Simulation summary

compound, case, functional, remark, result
(101) surface of α-cristobalite SiO₂ with a single-silanol density of 4.9 nm⁻², "Ni atom (in a molecule with no bond to the surface; bonded to 4 O) of intact adsorbed Ni(acac)2, coverage 0.61 per nm²", r2SCAN on r2SCAN+rVV10 geometries, -, "Bader charge on Ni in the ground state 1.06 e; Bader charge on core-ionised Ni, counting the hole's positive charge 1.12 e; number of electrons gained by the adsorbate on core-hole formation from Bader analysis, which overestimates the charge transfer 0.08"
Ni atom inserted into amorphous Ta₂O₅, "charge +3, mean over cells' lowest sites", r²SCAN, a learned potential made the glass, QB(Ni) 1.47 e; net magnetic moment (spin) 1 μ_B